DFT results

[hybrid DFT (HSE06)] LiCa3MgB3N6 (R-3m, no. 166): computed direct band gap = 3.811 eV